Computed values

When the reaction cyclo[CCHCHCH(O)CHCH]* → cyclo[CCCHCH(O)CHCH]* + H* on Ru(10-15) is calculated with rev-vdW-DF2 (remark: not checked against measurements), the reaction energy (each species adsorbed separately) is -0.09 eV.
We ran rev-vdW-DF2//r2SCAN+rVV10 on the reaction GaMe3 → GaMe2* + Me* (GaMe3 = trimethylgallium) at a full inhibitor layer of butanethiol (bound by BuSH → C4H9S* + ½ H2; 5.9 per nm²), less one molecule per cell, on clean Mo(110) surface (1.54 nm² cell) (remark: not checked against measurements) and found that its reaction energy (from the separated reactants to the adsorbed products) is -0.60 eV.